Calculated properties

1. orthorhombic Te(0 1 0) surface (P2_12_12_1), 4.2 Å film: PBEsol surface energy 0.14 J/m²
2. tetragonal calcium platinum nickel germanide (Ca2Pt4NiGe3) (P-4m2), neutral antisite Ge on the Pt sublattice (Ge_{Pt}) (site 3 of 3), 30-atom cell: r2SCAN+SOC density of states within about 0.4 eV of the Fermi level 0.558 states/eV per atom
3. orthorhombic Cu2 S3 Si1(1 0 0) surface (Cmc2_1), 10.8 Å film: HSE06 mean distance to the nearest neighbour 2.162 Å, distance between the film's outermost nuclei 9.140 Å, shortest distance between two atoms 2.075 Å
4. trigonal Mg2Y3Al intermetallic (P-3m1), Cd replacing Mg (Cd_{Mg}), 1 in 12: HSE06 substitution energy -0.54 eV